Crystal, Symmetry, Case, Method, Calculated band gap [eV], expt.
CdPbF6, "R-3, #148", -, WC, 2.5, -
GeSb4Se7, "P-3m1, #164", "[1-100], [0001] shear strain component = +1.5%", HISS, 0.5, -
B19 MoIr, -, "+2% (001) biaxial strain, out-of-plane dimension fixed", HSE06, 0.0, "unstrained MoIr (Pmma): band gap 0 eV (a metal, no gap)"
PdPbF6, "R-3, #148", -, r2SCAN, 2.0, -